| Crystal | Case | Functional | Remark | Result |
|---|---|---|---|---|
| gas-phase dissociative electron attachment e⁻ + MeSO3H → CH3SO2⁻ + OH | parent molecule: methanesulfonic acid | B2GP-PLYP-D3(BJ)//ωB97X-D3(BJ) | not checked against measurements | thermochemical threshold at 0 K 1.26 eV |
| CH3CH2CH3* decomposition to CH3CH2CH2* + H* on the Si termination of C49-TiSi2(021) in the a < c < b cell setting | - | harmonic transition-state theory on RPBE//rev-vdW-DF2 | the reactant is unbound in this method, so this means little | 200 °C forward rate constant, log10(k/s⁻¹) -5.4; 300 °C forward rate constant, log10(k/s⁻¹) -2.3; 400 °C forward rate constant, log10(k/s⁻¹) -0.2 |
| asymmetric 35.4° Σ27 (1 -4 1)/(-11 -4 5) CSL boundary containing Ru in place of Al in CsCl-type RuAl | most favorable arrangement found at an antisite density of 7.06 nm⁻² | LAK + Landauer transport | the same calculation in r2SCAN missed its lab check on pure metals' clean boundaries; without spin, though a magnetic state lies lower | RA 2.06 fΩ m²; mean electron reflectivity seen from the (1 -4 1) grain 72.7 %; mean electron reflectivity seen from the (-11 -4 5) grain 73.7 %; Landauer conductance divided by cross-sectional area 0.3554 ×10¹⁵ S/m² |
| aqueous cleavage of the Si-O bond of Si(OH)2-O in the ring Si(OH)2O(SiH2O)4 (a cluster model of SiO2) by HF2⁻ | 3 additional explicit water molecules, 1 M etchant, associative mechanism | r²SCAN-D4/SMD//B3LYP-D4 | this method missed its lab check | G_rel of the product complex (25 °C, reference: infinitely separated reactants) -1.4 kJ/mol |